Relaxed structures from a DFT study of W on Si's site at the Lomer edge dislocation in Si (Fd-3m)

They can include metastable forms and reference structures, such as a clean host or a free molecule. Learned potentials proposed many of the starting structures, and made any amorphous part.

The defect in the dipole's cell (Si559W, charge -1, net moment 1 μB), relaxed in r2SCAN:
560
Lattice="19.118 -19.3038 -1.9265 19.1181 19.3038 1.9234 0 0 15.3992" pbc="T T T"
Si 19.199 -17.247 -0.001
Si 21.215 -15.865 -0.001
Si 17.395 -15.833 0.003
Si 15.893 -11.679 -0.001
Si 19.63 -11.736 -0.001
Si 23.468 -11.733 -0.001
Si 12.125 -11.555 -0.001
Si 25.447 -10.37 -0.001
Si 10.193 -10.291 0
Si 14.049 -10.292 -0.001
Si 17.782 -10.318 -0.001
Si 21.552 -10.343 -0.002
Si 8.272 -6.471 0
Si 12.114 -6.471 -0.001
Si 15.825 -6.308 -0.001
Si 19.531 -6.192 -0.001
Si 23.4 -6.162 -0.001
Si 27.347 -6.052 0.005
Si 31.276 -6.052 0.006
Si 10.193 -5.237 -0.001
Si 6.49 -5.022 0
Si 13.897 -5.022 -0.001
Si 17.577 -4.814 -0.001
Si 21.395 -4.805 -0.002
Si 25.293 -4.737 -0.007
Si 33.331 -4.737 -0.007
Si 29.309 -4.586 -0.017
Si 9.002 -1.244 -0.001
Si 11.384 -1.244 0
Si 5.411 -0.764 0
Si 14.976 -0.763 -0.001
Si 1.541 -0.706 0
Si 18.847 -0.707 -0.001
Si 22.72 -0.662 -0.003
Si 35.906 -0.661 -0.004
Si 26.618 -0.535 -0.016
Si 32.008 -0.533 -0.016
Si 18.846 -18.592 1.923
Si 17.583 -14.479 1.926
Si 21.394 -14.495 1.924
Si 19.533 -13.102 1.925
Si 23.394 -13.135 1.924
Si 15.824 -12.992 1.924
Si 10.193 -9.011 1.924
Si 14.049 -9.008 1.924
Si 17.783 -8.982 1.924
Si 21.552 -8.953 1.924
Si 25.445 -8.94 1.928
Si 29.312 -8.929 1.925
Si 8.261 -7.746 1.925
Si 12.125 -7.746 1.924
Si 15.893 -7.621 1.924
Si 19.627 -7.56 1.923
Si 23.47 -7.567 1.923
Si 27.368 -7.495 1.926
Si 10.193 -3.992 1.924
Si 6.582 -3.72 1.925
Si 13.805 -3.72 1.924
Si 17.39 -3.457 1.923
Si 21.218 -3.432 1.922
Si 25.168 -3.339 1.918
Si 33.456 -3.34 1.918
Si 29.311 -3.08 1.897
Si 8.505 -2.477 1.924
Si 11.882 -2.478 1.925
Si 4.985 -2.098 1.925
Si 15.402 -2.097 1.924
Si 19.199 -2.051 1.923
Si 23.06 -2.018 1.92
Si 35.564 -2.017 1.919
Si 27.052 -1.879 1.909
Si 31.572 -1.879 1.909
Si 7.939 1.896 1.925
Si 12.448 1.896 1.925
Si 3.938 2.023 1.925
Si 16.45 2.023 1.925
Si 20.307 2.057 1.924
Si 24.091 2.111 1.929
Si 34.532 2.112 1.927
Si 27.626 2.476 1.915
Si 30.998 2.476 1.916
Si 10.193 3.111 1.925
Si 6.043 3.344 1.925
Si 14.343 3.343 1.925
Si 18.291 3.438 1.925
Si 22.111 3.471 1.928
Si 25.702 3.721 1.923
Si 32.921 3.722 1.922
Si 29.312 3.993 1.922
Si 8.257 7.484 1.925
Si 12.131 7.483 1.925
Si 16.037 7.569 1.925
Si 19.876 7.567 1.924
Si 23.612 7.624 1.923
Si 27.38 7.748 1.923
Si 10.194 8.926 1.925
Si 14.059 8.934 1.925
Si 17.953 8.959 1.924
Si 21.723 8.986 1.924
Si 25.456 9.011 1.923
Si 23.68 12.995 1.923
Si 16.106 13.142 1.925
Si 19.974 13.111 1.924
Si 18.111 14.499 1.924
Si 21.927 14.489 1.924
Si 19.196 -17.249 3.848
Si 21.213 -15.867 3.848
Si 17.389 -15.838 3.848
Si 15.892 -11.679 3.849
Si 19.63 -11.736 3.849
Si 12.125 -11.555 3.849
Si 10.193 -10.29 3.85
Si 14.048 -10.292 3.849
Si 17.782 -10.318 3.849
Si 21.552 -10.343 3.849
Si 8.272 -6.471 3.85
Si 12.114 -6.471 3.849
Si 15.826 -6.308 3.849
Si 19.532 -6.192 3.848
Si 23.4 -6.163 3.847
Si 27.353 -6.031 3.841
Si 31.271 -6.032 3.841
Si 10.193 -5.237 3.849
Si 6.489 -5.022 3.85
Si 13.898 -5.022 3.849
Si 17.579 -4.814 3.848
Si 21.397 -4.804 3.847
Si 25.291 -4.734 3.845
Si 33.333 -4.735 3.845
Si 29.312 -4.556 3.831
Si 9.002 -1.244 3.849
Si 11.384 -1.244 3.85
Si 5.409 -0.764 3.85
Si 14.977 -0.764 3.849
Si 1.538 -0.708 3.85
Si 18.85 -0.708 3.849
Si 22.725 -0.666 3.847
Si 35.9 -0.665 3.845
Si 26.661 -0.542 3.842
Si 31.963 -0.541 3.842
Si 7.544 0.545 3.849
Si 12.842 0.545 3.849
Si 3.602 0.669 3.85
Si 16.785 0.669 3.849
Si 20.66 0.712 3.848
Si 24.528 0.773 3.848
Si 34.096 0.773 3.847
Si 28.12 1.247 3.845
Si 30.503 1.247 3.846
Si 10.194 4.573 3.85
Si 6.169 4.742 3.85
Si 18.111 4.809 3.85
Si 25.609 5.024 3.847
Si 33.014 5.024 3.846
Si 29.312 5.239 3.847
Si 8.231 6.036 3.85
Si 23.681 6.312 3.848
Si 27.392 6.474 3.848
Si 31.232 6.474 3.848
Si 21.722 10.322 3.849
Si 25.456 10.295 3.848
Si 17.952 10.35 3.849
Si 16.036 11.736 3.848
Si 19.878 11.743 3.849
Si 23.612 11.682 3.848
Si 22.115 15.845 3.849
Si 18.288 15.872 3.848
Si 20.306 17.253 3.848
Si 23.467 -11.734 3.85
Si 25.446 -10.371 3.852
Si 14.218 4.741 3.85
Si 21.923 4.824 3.852
Si 12.156 6.036 3.85
Si 16.11 6.168 3.851
Si 19.972 6.201 3.851
Si 14.061 10.362 3.855
Si 12.14 11.808 3.852
Si 18.846 -18.592 5.774
Si 17.581 -14.48 5.771
Si 21.393 -14.497 5.772
Si 19.532 -13.104 5.772
Si 23.392 -13.138 5.772
Si 15.824 -12.992 5.774
Si 10.193 -9.01 5.774
Si 14.05 -9.008 5.774
Si 17.783 -8.982 5.774
Si 21.554 -8.952 5.773
Si 25.452 -8.93 5.773
Si 29.312 -8.923 5.773
Si 8.261 -7.746 5.775
Si 12.125 -7.746 5.774
Si 15.893 -7.621 5.774
Si 19.628 -7.56 5.773
Si 23.471 -7.565 5.773
Si 27.379 -7.474 5.773
Si 10.193 -3.992 5.774
Si 6.582 -3.72 5.775
Si 13.805 -3.72 5.774
Si 17.39 -3.458 5.773
Si 21.218 -3.434 5.773
Si 25.166 -3.34 5.773
Si 33.458 -3.34 5.773
Si 29.312 -3.105 5.772
Si 8.504 -2.477 5.774
Si 11.882 -2.478 5.774
Si 4.984 -2.098 5.775
Si 15.402 -2.097 5.774
Si 19.2 -2.052 5.774
Si 23.059 -2.017 5.773
Si 35.565 -2.017 5.772
Si 27.056 -1.885 5.773
Si 31.568 -1.886 5.773
Si 7.938 1.896 5.774
Si 12.449 1.895 5.774
Si 3.936 2.022 5.775
Si 16.451 2.022 5.774
Si 20.31 2.055 5.773
Si 24.102 2.103 5.774
Si 34.521 2.104 5.772
Si 27.624 2.479 5.772
Si 30.999 2.478 5.773
Si 10.193 3.11 5.774
Si 6.042 3.343 5.774
Si 14.344 3.342 5.774
Si 18.293 3.436 5.774
Si 22.116 3.465 5.774
Si 25.702 3.724 5.773
Si 32.921 3.724 5.772
Si 29.312 3.995 5.773
Si 8.257 7.484 5.776
Si 12.131 7.484 5.776
Si 16.038 7.568 5.777
Si 19.875 7.569 5.774
Si 23.613 7.624 5.773
Si 27.38 7.748 5.773
Si 10.194 8.928 5.776
Si 14.06 8.931 5.778
Si 17.952 8.96 5.774
Si 21.723 8.986 5.774
Si 25.456 9.011 5.773
Si 23.679 12.995 5.773
Si 16.106 13.14 5.773
Si 19.973 13.111 5.774
Si 18.109 14.5 5.773
Si 21.926 14.489 5.774
Si 19.198 -17.247 7.698
Si 21.214 -15.866 7.697
Si 17.394 -15.834 7.695
Si 15.892 -11.68 7.699
Si 19.629 -11.737 7.698
Si 23.467 -11.735 7.695
Si 12.125 -11.556 7.699
Si 25.445 -10.372 7.694
Si 10.193 -10.291 7.699
Si 14.049 -10.292 7.699
Si 17.782 -10.318 7.698
Si 21.551 -10.344 7.697
Si 8.272 -6.471 7.7
Si 12.114 -6.471 7.699
Si 15.826 -6.308 7.699
Si 19.532 -6.192 7.698
Si 23.4 -6.163 7.699
Si 27.353 -6.031 7.704
Si 31.271 -6.031 7.704
Si 10.193 -5.237 7.699
Si 6.489 -5.022 7.699
Si 13.898 -5.022 7.699
Si 17.579 -4.814 7.698
Si 21.397 -4.804 7.699
Si 25.291 -4.734 7.701
Si 33.333 -4.735 7.701
Si 29.312 -4.556 7.712
Si 9.002 -1.244 7.699
Si 11.384 -1.244 7.699
Si 5.409 -0.764 7.7
Si 14.977 -0.764 7.698
Si 1.537 -0.708 7.7
Si 18.851 -0.708 7.699
Si 22.725 -0.666 7.7
Si 35.9 -0.665 7.698
Si 26.661 -0.542 7.704
Si 31.963 -0.541 7.703
Si 7.544 0.545 7.699
Si 12.842 0.545 7.699
Si 3.602 0.669 7.7
Si 16.785 0.669 7.699
Si 20.66 0.712 7.699
Si 24.528 0.773 7.699
Si 34.096 0.773 7.697
Si 28.12 1.248 7.7
Si 30.503 1.248 7.7
Si 10.194 4.572 7.699
Si 6.169 4.74 7.699
Si 14.218 4.74 7.699
Si 18.113 4.806 7.699
Si 21.923 4.824 7.696
Si 25.609 5.023 7.699
Si 33.014 5.024 7.698
Si 29.312 5.238 7.699
Si 8.231 6.035 7.699
Si 12.156 6.035 7.699
Si 16.114 6.163 7.699
Si 19.973 6.201 7.697
Si 23.681 6.311 7.698
Si 27.391 6.473 7.698
Si 31.231 6.474 7.697
Si 21.722 10.322 7.698
Si 25.455 10.295 7.698
Si 14.054 10.374 7.699
Si 17.951 10.351 7.699
Si 16.035 11.738 7.699
Si 19.877 11.743 7.699
Si 23.612 11.683 7.698
Si 12.127 11.83 7.699
Si 22.115 15.845 7.699
Si 18.287 15.87 7.699
Si 20.306 17.252 7.698
Si 18.85 -18.591 9.623
Si 17.582 -14.481 9.622
Si 21.394 -14.495 9.622
Si 19.532 -13.103 9.623
Si 23.394 -13.135 9.622
Si 15.824 -12.993 9.624
Si 10.193 -9.011 9.624
Si 14.049 -9.008 9.624
Si 17.783 -8.982 9.623
Si 21.552 -8.953 9.622
Si 25.445 -8.941 9.617
Si 29.312 -8.928 9.622
Si 8.261 -7.746 9.624
Si 12.125 -7.746 9.624
Si 15.893 -7.621 9.624
Si 19.627 -7.56 9.623
Si 23.47 -7.567 9.623
Si 27.367 -7.495 9.62
Si 10.193 -3.992 9.624
Si 6.582 -3.72 9.624
Si 13.805 -3.72 9.624
Si 17.39 -3.457 9.623
Si 21.218 -3.433 9.624
Si 25.168 -3.339 9.628
Si 33.457 -3.34 9.627
Si 29.312 -3.08 9.646
Si 8.505 -2.477 9.624
Si 11.882 -2.478 9.624
Si 4.985 -2.098 9.625
Si 15.402 -2.097 9.623
Si 19.199 -2.051 9.624
Si 23.06 -2.018 9.626
Si 35.564 -2.018 9.625
Si 27.052 -1.879 9.637
Si 31.573 -1.879 9.636
Si 7.938 1.896 9.624
Si 12.449 1.895 9.624
Si 3.937 2.022 9.624
Si 16.45 2.022 9.623
Si 20.307 2.056 9.624
Si 24.091 2.111 9.618
Si 34.531 2.111 9.618
Si 27.625 2.475 9.63
Si 30.998 2.476 9.63
Si 10.193 3.111 9.624
Si 6.043 3.343 9.624
Si 14.344 3.342 9.624
Si 18.292 3.437 9.624
Si 22.111 3.47 9.619
Si 25.702 3.721 9.623
Si 32.921 3.722 9.622
Si 29.311 3.993 9.624
Si 8.257 7.484 9.623
Si 12.13 7.484 9.623
Si 16.038 7.567 9.621
Si 19.876 7.566 9.623
Si 23.612 7.624 9.623
Si 27.38 7.748 9.623
Si 10.194 8.928 9.623
Si 14.06 8.932 9.62
Si 17.953 8.959 9.624
Si 21.723 8.985 9.623
Si 25.456 9.011 9.623
Si 23.679 12.995 9.623
Si 16.106 13.14 9.625
Si 19.973 13.111 9.624
Si 18.109 14.5 9.625
Si 21.926 14.489 9.624
Si 19.199 -17.246 11.548
Si 21.215 -15.865 11.548
Si 17.393 -15.835 11.548
Si 15.893 -11.68 11.549
Si 19.629 -11.737 11.548
Si 23.468 -11.733 11.547
Si 12.126 -11.556 11.549
Si 25.446 -10.37 11.547
Si 10.193 -10.291 11.549
Si 14.049 -10.292 11.549
Si 17.782 -10.318 11.548
Si 21.552 -10.343 11.548
Si 8.272 -6.471 11.549
Si 12.114 -6.471 11.549
Si 15.826 -6.308 11.548
Si 19.531 -6.192 11.548
Si 23.4 -6.162 11.547
Si 27.347 -6.052 11.541
Si 31.277 -6.052 11.541
Si 10.193 -5.237 11.549
Si 6.49 -5.022 11.549
Si 13.897 -5.022 11.549
Si 17.577 -4.814 11.548
Si 21.395 -4.805 11.549
Si 9.003 -1.244 11.549
Si 11.384 -1.244 11.549
Si 5.411 -0.764 11.55
Si 14.976 -0.764 11.548
Si 1.541 -0.707 11.549
Si 18.848 -0.707 11.548
Si 22.719 -0.662 11.55
Si 35.906 -0.661 11.547
Si 7.545 0.545 11.549
Si 12.841 0.545 11.549
Si 3.604 0.669 11.55
Si 16.783 0.669 11.548
Si 20.657 0.712 11.548
Si 24.515 0.787 11.54
Si 34.11 0.787 11.54
Si 28.115 1.23 11.549
Si 30.508 1.231 11.549
Si 10.194 4.573 11.549
Si 6.169 4.742 11.548
Si 14.218 4.741 11.549
Si 18.111 4.808 11.548
Si 21.924 4.822 11.547
Si 25.609 5.022 11.549
Si 33.014 5.023 11.548
Si 29.312 5.239 11.548
Si 8.231 6.036 11.549
Si 12.156 6.036 11.549
Si 16.11 6.168 11.548
Si 19.973 6.2 11.548
Si 23.681 6.311 11.548
Si 27.391 6.473 11.548
Si 31.232 6.473 11.547
Si 17.953 10.35 11.549
Si 21.722 10.322 11.548
Si 25.456 10.295 11.548
Si 14.061 10.362 11.543
Si 16.036 11.736 11.55
Si 19.877 11.743 11.549
Si 23.612 11.682 11.548
Si 12.139 11.808 11.546
Si 22.115 15.845 11.549
Si 18.288 15.871 11.55
Si 20.306 17.252 11.549
Si 25.293 -4.737 11.553
Si 33.331 -4.737 11.553
Si 29.311 -4.586 11.559
Si 26.617 -0.535 11.563
Si 32.006 -0.533 11.562
Si 18.85 -18.591 13.473
Si 17.582 -14.481 13.474
Si 21.395 -14.495 13.473
Si 19.532 -13.103 13.473
Si 23.395 -13.135 13.472
Si 15.824 -12.993 13.473
Si 10.193 -9.011 13.474
Si 14.05 -9.008 13.473
Si 17.783 -8.982 13.473
Si 21.554 -8.951 13.472
Si 25.45 -8.935 13.472
Si 29.312 -8.929 13.473
Si 8.261 -7.746 13.474
Si 12.125 -7.746 13.474
Si 15.893 -7.621 13.473
Si 19.628 -7.56 13.473
Si 23.472 -7.565 13.472
Si 27.374 -7.49 13.473
Si 10.193 -3.992 13.474
Si 6.583 -3.721 13.474
Si 13.804 -3.721 13.474
Si 17.385 -3.458 13.473
Si 21.208 -3.434 13.473
Si 25.144 -3.333 13.473
Si 33.481 -3.333 13.472
W 29.315 -3.06 13.471
Si 8.505 -2.477 13.474
Si 11.882 -2.478 13.474
Si 4.987 -2.098 13.475
Si 15.399 -2.097 13.473
Si 19.193 -2.051 13.473
Si 23.047 -2.022 13.473
Si 35.579 -2.02 13.471
Si 27.041 -1.896 13.473
Si 31.588 -1.891 13.472
Si 7.939 1.896 13.474
Si 12.448 1.896 13.474
Si 3.938 2.023 13.474
Si 16.45 2.023 13.473
Si 20.307 2.057 13.473
Si 24.093 2.109 13.473
Si 34.531 2.11 13.472
Si 27.627 2.473 13.472
Si 30.997 2.473 13.472
Si 10.193 3.112 13.474
Si 6.043 3.344 13.474
Si 14.343 3.343 13.474
Si 18.29 3.438 13.473
Si 22.112 3.468 13.473
Si 25.704 3.719 13.473
Si 32.919 3.719 13.472
Si 29.312 3.992 13.472
Si 8.257 7.484 13.473
Si 12.131 7.483 13.473
Si 16.037 7.569 13.473
Si 19.876 7.566 13.473
Si 23.612 7.624 13.473
Si 27.38 7.748 13.473
Si 10.194 8.927 13.474
Si 14.059 8.934 13.473
Si 17.953 8.959 13.474
Si 21.723 8.986 13.473
Si 25.456 9.011 13.473
Si 23.68 12.995 13.473
Si 16.106 13.142 13.474
Si 19.974 13.111 13.473
Si 18.111 14.499 13.474
Si 21.927 14.489 13.473
Si 7.545 0.546 15.399
Si 12.841 0.546 15.399
Si 3.604 0.67 15.4
Si 16.783 0.67 15.398
Si 20.657 0.713 15.398
Si 24.515 0.787 15.406
Si 34.11 0.788 15.405
Si 28.116 1.23 15.395
Si 30.509 1.23 15.396
Si 10.194 4.573 15.399
Si 6.169 4.742 15.399
Si 14.218 4.741 15.399
Si 18.111 4.809 15.399
Si 21.924 4.822 15.399
Si 25.609 5.022 15.397
Si 33.015 5.023 15.396
Si 29.312 5.239 15.396
Si 8.231 6.036 15.399
Si 12.156 6.036 15.399
Si 16.11 6.168 15.399
Si 19.973 6.2 15.399
Si 23.681 6.311 15.398
Si 27.391 6.473 15.398
Si 31.232 6.473 15.397
Si 21.722 10.322 15.398
Si 25.455 10.295 15.398
Si 14.056 10.369 15.399
Si 17.951 10.351 15.399
Si 16.034 11.738 15.399
Si 19.877 11.743 15.398
Si 23.612 11.682 15.398
Si 12.133 11.814 15.399
Si 22.12 15.845 15.398
Si 18.299 15.87 15.399
Si 20.312 17.253 15.398
